Al3N2P [P3m1] by rev-vdW-DF2 → volume 13.5 Å³ per atom